[PBE+D3(BJ)] BiSbSe3 in C2/m, no. 12: average distance from the Se site to the atoms in its nearest-neighbour shell = 2.928 Å